DFT results

When the (100) surface of Zn5S2Se3 in I-4m2 (8.0 Å film) is calculated with DFT-PBE, the electron affinity χ is 3.82 eV.